formula; space group; case; functional; result
Hf2Co6B; Fm-3m; (111) surface, 4.3 Å film; r2SCAN; "mean distance to the nearest neighbour 2.078 Å; distance between the film's outermost nuclei 2.261 Å; shortest distance between two atoms 1.941 Å"
plumboselite (Pb3SeO5); -; 2D sheet, 1 monolayer; r2SCAN+rVV10; "mean distance to the nearest neighbour 2.003 Å; height between the outermost atoms 5.181 Å; lattice constant a 5.675 Å; lattice constant b 10.55 Å"
DyFe4Si2; P42/mnm; (100) surface, 10.4 Å film; PBEsol; "mean distance to the nearest neighbour 2.353 Å; distance between the film's outermost nuclei 10.17 Å; shortest distance between two atoms 2.235 Å"
cubic TiTaMoCo; F-43m; (110)-oriented surface, slab thickness = 4.3 Å; r2SCAN; "mean distance to the nearest neighbour 2.469 Å; distance between the film's outermost nuclei 2.192 Å; shortest distance between two atoms 2.437 Å"